MnS in P63mc, on the lattice of MgS by HSE12s → total magnetic moment per atom 2.5 μB per atom
TiCo4Ge3 in I4/mmm by optB88-vdW → total magnetic moment per atom 0.4 μB per atom
HfMn3Ga8 in P3m1 by MS1 → total magnetic moment per atom 1.0 μB per atom
LiCaFeO3 in C2 by HSE06 → total magnetic moment per atom 0.0 μB per atom
CaMnRuGe2 in I-4m2, up-up-down magnetic order by r2SCAN → total magnetic moment per atom 0.2 μB per atom
WIr2Co in I4/mmm by HSE06 → total magnetic moment per atom 0.6 μB per atom
CoAg4Cu5 in P3m1 by SOGGA → total magnetic moment per atom 0.2 μB per atom
MoFeCoGe in F-43m by r2SCAN+rVV10 → total magnetic moment per atom 0.7 μB per atom
MnCo in Pm-3m, +4.5% uniaxial strain along [001], other dimensions held by PBEsol+SOC → total magnetic moment per atom 2.0 μB per atom
Mo2Pd3Au3 in Pmmn by PBEsol → total magnetic moment per atom 0.1 μB per atom
PtNO2F6 in Cmmm, under 4 GPa pressure by rev-vdW-DF2 → total magnetic moment per atom 0.1 μB per atom
Cr5NiSe8 in P2/m, on the lattice of Cr5NiS8 by PBEsol → total magnetic moment per atom 0.5 μB per atom